optB88-vdW run on CoCuMo2Nb2Ti2 (P-4m2, no. 115) (remark: doubtful: it includes the strain energy of another functional's geometry) finished: mixing energy relative to TiNbMoCo and TiNbMoCu in the F-43m structure = 12.51 meV per atom